When Se (space group P2₁2₁2₁, no. 19) is calculated with r²SCAN+rVV10, the nearest neighbours (Se–Se) is 2.34 Å. We ran r²SCAN+rVV10 on Cs8Au3Br4F (space group R-3m) and found that its nearest neighbours (Cs–F) is 3.25 Å, its nearest neighbours (Cs–Au) is 3.51 Å and its nearest neighbours (Cs–Br) is 3.53 Å. When Y₂Co₅Ga₂ (space group R-3m, no. 166) is calculated with r2SCAN, the nearest neighbours (Co–Co) is 2.44 Å, the nearest neighbours (Co–Ga) is 2.44 Å, the nearest neighbours (Y–Co) is 2.88 Å and the nearest neighbours (Y–Ga) is 2.99 Å. When TaAl28 (space group I-43m) is calculated with r2SCAN, the nearest neighbours (Al–Al) is 2.57 Å and the nearest neighbours (Ta–Al) is 2.89 Å. We ran r²SCAN+rVV10 on K₃As₂Te₄ (space group C2/c, no. 15) and found that its nearest neighbours (As–As) is 2.53 Å, its nearest neighbours (As–Te) is 2.56 Å and its nearest neighbours (K–Te) is 3.52 Å. When La4ScTe7 (space group Cm) is calculated with r²SCAN+rVV10, the nearest neighbours (Sc–Te) is 2.93 Å and the nearest neighbours (La–Te) is 3.12 Å. When T′-phase Eu₂CuO₄ is calculated with r²SCAN+U, the nearest neighbours (Cu–O) is 1.95 Å and the nearest neighbours (Eu–O) is 2.29 Å. We ran r2SCAN on Co₃GeSe₅ (space group P2/m, no. 10) and found that its nearest neighbours (Co–Se) is 2.31 Å and its nearest neighbours (Co–Ge) is 2.40 Å. We ran r2SCAN on Sc₃Au₂Al₃ (space group P-62m, no. 189) and found that its nearest neighbours (Sc–Au) is 2.78 Å and its nearest neighbours (Au–Al) is 2.84 Å. When Mg₂Ir₄AlSi₃ (space group P-4m2, no. 115) is calculated with r2SCAN, the nearest neighbours (Ir–Si) is 2.35 Å, the nearest neighbours (Ir–Al) is 2.47 Å and the nearest neighbours (Mg–Ir) is 3.00 Å. When CaRh₄Ge₂ (space group P4₂/mnm, no. 136) is calculated with r2SCAN, the nearest neighbours (Rh–Ge) is 2.49 Å and the nearest neighbours (Ca–Ge) is 2.96 Å. When CsRbSiSeS₂ (space group C2/m, no. 12) is calculated with r²SCAN+rVV10, the nearest neighbours (Si–S) is 2.07 Å, the nearest neighbours (Si–Se) is 2.22 Å, the nearest neighbours (Rb–S) is 3.32 Å and the nearest neighbours (Cs–S) is 3.51 Å. We ran r²SCAN+rVV10 on Fr₂Ag₂HfSe₄ (space group C222, no. 21) and found that its nearest neighbours (Hf–Se) is 2.53 Å, its nearest neighbours (Ag–Se) is 2.68 Å and its nearest neighbours (Fr–Se) is 3.72 Å. We ran r2SCAN on K₆U₅V₂O₂₃ (space group P2₁/c, no. 14) and found that its nearest neighbours (V–O) is 1.66 Å, its nearest neighbours (U–O) is 1.83 Å and its nearest neighbours (K–O) is 2.56 Å. When ScRhAgAu (space group Pmmm, no. 47) is calculated with r2SCAN, the nearest neighbours (Ag–Au) is 2.78 Å and the nearest neighbours (Sc–Rh) is 2.78 Å. We ran r2SCAN on CaAg6F12 (space group P1) and found that its nearest neighbours (Ag–F) is 2.07 Å and its nearest neighbours (Ca–F) is 2.19 Å. We ran r2SCAN on TiAg₃Zn₁₂ (space group P4/mmm, no. 123) and found that its nearest neighbours (Zn–Zn) is 2.67 Å, its nearest neighbours (Ag–Zn) is 2.69 Å and its nearest neighbours (Ti–Zn) is 2.71 Å. We ran r²SCAN+U+rVV10 on Cu2HgBr6 (space group C2/c) and found that its nearest neighbours (Cu–Br) is 2.37 Å and its nearest neighbours (Hg–Br) is 2.60 Å. When TaPd₆Ga (space group P4/mmm, no. 123) is calculated with r2SCAN, the nearest neighbours (Pd–Pd) is 2.74 Å, the nearest neighbours (Ta–Pd) is 2.74 Å and the nearest neighbours (Pd–Ga) is 2.77 Å. We ran r²SCAN+U on Cs₃Ag₂CuF₉ (space group C2/m, no. 12) and found that its nearest neighbours (Cu–F) is 1.94 Å, its nearest neighbours (Ag–F) is 2.13 Å and its nearest neighbours (Cs–F) is 3.01 Å. When Eu₅O₄(SeO₃)₂Br₃ (space group C2/m, no. 12) is calculated with r2SCAN, the nearest neighbours (Se–O) is 1.67 Å, the nearest neighbours (Eu–O) is 2.27 Å and the nearest neighbours (Eu–Br) is 3.07 Å. When SrEuAl3O7 (space group Cmm2) is calculated with r2SCAN, the nearest neighbours (Al–O) is 1.73 Å, the nearest neighbours (Eu–O) is 2.29 Å and the nearest neighbours (Sr–O) is 2.54 Å. We ran r²SCAN+U on YCrTiO₆ (space group Cc, no. 9) and found that its nearest neighbours (Cr–O) is 1.70 Å, its nearest neighbours (Ti–O) is 1.85 Å and its nearest neighbours (Y–O) is 2.21 Å. We ran r2SCAN on Yb2CuGe4O12 (space group P-1) and found that its nearest neighbours (Ge–O) is 1.73 Å, its nearest neighbours (Cu–O) is 1.95 Å and its nearest neighbours (Yb–O) is 2.21 Å.